HoFe₂Ge₂ in I4/mmm, tetragonal / r²SCAN / mass per unit volume: 8.49 g cm⁻³ / E_hull (compound itself excluded from the hull): -32 meV atom⁻¹ / density of states at the Fermi energy: 0.31 per eV per atom
ScSbTe in Pnma, orthorhombic / r2SCAN+rVV10 / mass per unit volume: 6.47 g cm⁻³ / E_hull (compound itself excluded from the hull): 65 meV atom⁻¹ / E_coh: 4.16 eV per atom
P4Se5 in P21 / r2SCAN+rVV10 / magnetization M: 0.00 Bohr magnetons per atom
SrZnSnSe₄ in Ama2, orthorhombic / r²SCAN / mass per unit volume: 4.87 g cm⁻³ / E_hull (compound itself excluded from the hull): 3 meV atom⁻¹ / E_coh: 3.48 eV per atom; vs observed: SrZnSnSe4 (orthorhombic): density 5.009 g/cm³ (X-ray density)
Ba5Mo2N7 in P-1 / TASK / calculated energy difference ΔE_g between the smallest direct and fundamental band gaps in TASK: 0.00 eV
Zr₆CoGa₂ in P6̄2m, hexagonal / r²SCAN / photon-energy span of the hyperbolic band: 0.00 eV / C* (CIE L*C*h): 1 / CIE L*: 78 / colour coordinate a*: 1 / yellowness (b*): 1 / smallest principal plasma frequency ħω_p: 2.31 eV
Ca₅Al₂ in P2₁/m, monoclinic / r²SCAN / bulk modulus B_0: 27 GPa
YRe2SiC in C2/m / r²SCAN / mass per unit volume: 10.72 g cm⁻³ / E_hull (compound itself excluded from the hull): -30 meV atom⁻¹ / E_coh: 6.84 eV per atom / density of states at the Fermi energy: 0.41 per eV per atom
ZnAl₅O₈(111) surface in F4̄3m, cubic / r²SCAN / specific surface energy: 0.26 J m⁻²
HP-bismuth oxide in P31c, trigonal / r²SCAN / mass per unit volume: 9.64 g cm⁻³ / E_hull (compound itself excluded from the hull): 35 meV atom⁻¹ / E_coh: 3.87 eV per atom; vs observed: Bi2O3 (P21/c): cohesive energy 1735.6 kJ/mol (298.15 K, enthalpy of atomisation at 298 K); Bi2O3 (α, P21/c): density 9.4 g/cm³ (X-ray density)
Mg₃MoO₆ in R3, rhombohedral / a calculation of effective masses (r2SCAN on HSE06's structure, without spin-orbit coupling) / splitting between the spin-up and spin-down conduction band minima: 0.00 eV / energy separation to the next conduction band at the CBM: 0.30 eV / closest approach in energy of the top valence band to the next lower band around the VBM: 0.00 eV / m_h* along the lightest direction: 2.64 m_e / m_h* along the heaviest direction: 11.89 m_e / magnitude of the exchange splitting of the valence band edge: 0.00 eV
ScCrTeO6 in P-31c / r2SCAN, with HSE06's ε∞ / frequency of the highest optical mode at the Γ point (LO–TO splitting included): 768 1/cm / static birefringence: 0.105
SrCu₂Sb₂ in P4/nmm, tetragonal / r2SCAN+rVV10 / V/N: 22.1 Å3/atom
AcPtAl in Pnma, orthorhombic / r²SCAN / shear modulus of elasticity: 19 GPa / Young's modulus E: 53 GPa
Fe₈Al(301) surface in I4/mmm, tetragonal / r²SCAN / vacuum work function: 4.78 eV
SrMgCrF₇ in P2₁/c, monoclinic / r2SCAN+U / bulk modulus B_0: 60 GPa
Mn₆CoOs(310) surface in Cmmm, orthorhombic / r²SCAN / specific surface energy: 2.23 J m⁻²
Pd₄InGe(110) surface in Pnma, orthorhombic / r²SCAN / specific surface energy: 1.26 J m⁻²
Ho4GaS3 in Pm-3m, gap: HSE06, wavelength: 365, period: 100, width: 30, height: 150 / PBEsol, with independent particles / Re(ñ) of the film at 365 nm: 2.07 / film k at 365 nm: 1.49
Cu2VO5 in P21/c / r2SCAN+U / formation energy: -1.35 eV per atom
Ba₈AuBi₅(101) surface in I4̄, tetragonal / r2SCAN+rVV10 (remark: may be polar) / specific surface energy: 0.66 J m⁻²
KCu₄Se₃ in P4/mmm, tetragonal / r²SCAN / ħω_p (r²SCAN): 2.26 eV / r2SCAN square-wire resistivity ρ (w = 8 nm, T = 300 K): 86.8 μΩ cm / phonon-limited resistivity at 77 K from the Ziman formula (r2SCAN): 17.72 μΩ cm / τ_Drude (300 K, r2SCAN): 11.7 fs / temperature coefficient of the phonon-limited resistivity at 300 K in r2SCAN: 0.343 % per K / ρ_max/ρ_min over crystal directions in r2SCAN: 4.47
Bi₂MnScO₆ in P2₁/c, monoclinic / r²SCAN / magnetization M: 0.00 Bohr magnetons per atom
Zn2TaN3 in Cmc21 / HSE06 / maximum directional lattice thermal conductivity κ_lat at T = 300 K with the HSE06 hybrid functional: 24.06 W/(m·K)
Gd₂ZnTiO₆ in P2₁/c, monoclinic / r²SCAN / shear modulus of elasticity: 77 GPa / Young's modulus E: 202 GPa
Ba3WO6 in Fm-3m / DD-r2SCANH with spin-orbit coupling / offset of the lowest direct gap above the band gap computed with DD-r²SCANH: 0.04 eV
ordered Cd₀.₂₅Zn₀.₇₅O(112̄0) surface in P3m1, trigonal / r²SCAN / specific surface energy: 0.92 J m⁻²
GeSiTe₃(101̄2) surface in P3̄1m, trigonal / r2SCAN+rVV10 / specific surface energy: 0.29 J m⁻²
Ag₂Ga₂TeS₃ in C2, monoclinic / AMSET (on HSE06's bands) / electron drift mobility in the photodiode: 300.9 cm² V⁻¹ s⁻¹ / photodiode hole mobility μ_h: 36.9 cm² V⁻¹ s⁻¹
LaAgAl₆ in P4/mmm, tetragonal / r²SCAN / calculated band-gap energy: 0.00 eV
BaGd₂S₄ in Pnma, orthorhombic / Boltzmann equation in the hybrid HSE06 (remark: without scattering by spins) / κ_ph anisotropy ratio (max/min, 300 K, HSE06-BTE): 2.31 / smallest principal value of the lattice thermal conductivity tensor at 300 K (HSE06): 1.74 W/(m·K) / HSE06-BTE ⟨κ_l⟩ at 300 K: 2.62 W/(m·K)
ordered GaSb₀.₇₅P₀.₂₅(100) surface in P4̄3m, cubic / r2SCAN+rVV10 / specific surface energy: 0.84 J m⁻²